First-principles data

r2SCAN run on monoclinic GeSSe (No. 9), -3% uniaxial strain along [001], other dimensions held finished: calculated smallest direct gap = 2.408 eV
Stillinger-Weber (force field) run on trigonal Cd2HgZn3Se6 (No. 156) finished: volume = 25.1 Å³ per atom